First-principles data

We ran optPBE-vdW on the (110) surface of Hf2Nb2Zn in I4/mmm (4.7 Å film) and found that its calculated energy band gap is 0.00 eV.
When Cs5 Cu1 Sb2 in R-3m, #166 is calculated with DFT (LDA), the calculated energy band gap is 0.62 eV.
We ran DFT-PBEsol on Al1 Ga3 Mg2 Pt4 in Fmm2, #42 and found that its calculated energy band gap is 0.00 eV.
We ran r²SCAN+rVV10 on Cl1 Na1 O2 in C2/c, #15 and found that its calculated energy band gap is 2.87 eV.